Calculated properties

thermal ALD of Ni2Si on Ni-terminated δ-Ni2Si(100) (axes b < a < c) from Ni(tmeda)Cl2, then SiH4, then H2, doses: 10 Pa for 2 s then 100 Pa for 10 s then 100 Pa for 10 s, with 5 s purges, tmeda: tetramethylethylenediamine by a mean-field microkinetic model on RPBE//rev-vdW-DF2 (worse than guessing on published processes) (remark: this model missed its lab check; growth from the precursor alone may be false; the model has no sink for the precursor's carbon, so any that stays limits growth; some by-products' volatility is assumed; the precursor may be bound too weakly, as this method favours another spin; saturation is unsure, as dense layers rebuild the surface; self-limited growth, off the film's composition; the amount may depend on the film's assumed reach) => net Ni deposition per ALD cycle at 400 °C 20 atoms/nm², net Si deposition per ALD cycle at 400 °C 41 atoms/nm²
thermal ALD of NiSi on Ni/Si-terminated NiSi(111) from Ni(PF3)4, then SiH3N(CH3)2, doses: 10 Pa for 2 s then 100 Pa for 10 s, with 5 s purges by a mean-field microkinetic model on r2SCAN+rVV10//rev-vdW-DF2 (worse than guessing on published processes) (remark: this model missed its lab check; saturation is unsure, as dense layers rebuild the surface; no growth of NiSi, with solid Si3N4 favoured; that may be false, as this functional puts deposition too far uphill) => net Ni deposition per ALD cycle at 200 °C 0.00 atoms/nm², net Si deposition per ALD cycle at 200 °C 0.00 atoms/nm²
thermal ALD of NiSi2 on Si-terminated NiSi2(111) from NiCp2, then SiHCl3, then H2, doses: 10 Pa for 2 s then 100 Pa for 10 s then 100 Pa for 10 s, with 5 s purges by a mean-field microkinetic model on optB88-vdW//rev-vdW-DF2 (worse than guessing on published processes) (remark: this model missed its lab check; growth from the precursor alone may be false; the model has no sink for the precursor's carbon, so any that stays limits growth; saturation is unsure, as dense layers rebuild the surface; no growth of NiSi2, with solid C favoured; that may be false, as this functional puts deposition too far uphill) => net Ni deposition per ALD cycle at 300 °C 0.13 atoms/nm², net Si deposition per ALD cycle at 300 °C 0.065 atoms/nm²